Computed values

monoclinic HfO2 (P21/c), interstitial N next to interstitial N / HSE06 (remark: N_i can rearrange into a lower defect) / association energy for Fermi level in the middle of the gap (> 0 is attractive) 2.63 eV / association energy for neutral pair from neutral constituents (> 0 is attractive) 3.18 eV